First-principles data

## α-cristobalite SiO2
WC results
energy relative to the C2221 phase: -9.60 meV per atom

## H2O in Cmc21
DFT-LDA results
energy relative to the C2221 phase: -14.22 meV per atom

## SnO2 in P3221
GGA-PBE results
energy relative to the C2221 phase: -41.50 meV per atom

## BaTiO3 in Amm2
GGA-PBE results
energy relative to the C2221 phase: -1.99 meV per atom